[GGA-PBEsol] YCu3Al2 (P6/mmm, no. 191), neutral Al antisite on the Cu site (Al_Cu), pure-element reservoirs, 54-atom supercell: defect formation energy = -0.17 eV
[TM] Pd5BiSe (P4/mmm, no. 123), neutral missing Bi atom (V_Bi), pure-element reservoirs, 28-atom supercell (remark: doubtful: it includes the strain energy of another functional's geometry): defect formation energy = 2.95 eV
[TM] SrCu3O4 (Pm-3n), neutral F interstitial, 32-atom cell, from the pure elements (remark: doubtful: it includes the strain energy of another functional's geometry): defect formation energy = -0.60 eV
[GGA-PBEsol] Ba2InGa7 (P-4m2, no. 115), neutral missing Ga atom (V_Ga) (site 2 of 5), pure-element reservoirs, 30-atom supercell (remark: doubtful): defect formation energy = 0.88 eV